Simulation summary

- Ni₃In (No. 221), ε_[110] = +2%, uniaxial: PBEsol (remark: without LO-TO splitting) highest Γ-point phonon frequency 256 cm-1
- Y₂ScAg₃O₆ (No. 12): PBEsol (remark: without LO-TO splitting) highest Γ-point phonon frequency 619 cm-1
- YMoN₃ (No. 40): PBEsol (remark: without LO-TO splitting) highest Γ-point phonon frequency 915 cm-1
- Mg₄SnSe₂Te₃ (No. 160), under biaxial strain of -1% in the (0001) plane: r2SCAN (remark: without LO-TO splitting) highest Γ-point phonon frequency 297 cm-1
- MgIr₃ (No. 44), P = 12 GPa: r2SCAN (remark: without LO-TO splitting) highest Γ-point phonon frequency 368 cm-1
- ZnBeSe2 (I-42d), +1.5% shear strain between [110] and [001]: r2SCAN (remark: without LO-TO splitting) highest Γ-point phonon frequency 513 cm-1
- Y₃PtAl₃Si₂ (No. 189): HSE06 (remark: without LO-TO splitting) highest Γ-point phonon frequency 342 cm-1
- Sc2HfInC (P4/mmm): MACE-MPA-0 (machine-learned potential) (remark: without LO-TO splitting) highest Γ-point phonon frequency 386 cm-1
- RhSn₂ (No. 225), (001)-plane biaxial strain: +2%, cell clamped out of plane: HISS (remark: without LO-TO splitting) highest Γ-point phonon frequency 155 cm-1
- Hf₂PbGeO₈ (No. 35): r2SCAN (remark: without LO-TO splitting) highest Γ-point phonon frequency 780 cm-1
- CsRbK₂I₄ (No. 10): PBEsol (remark: without LO-TO splitting) highest Γ-point phonon frequency 112 cm-1
- HfSnPtSe6 (Cm): rVV10 (remark: without LO-TO splitting) highest Γ-point phonon frequency 226 cm-1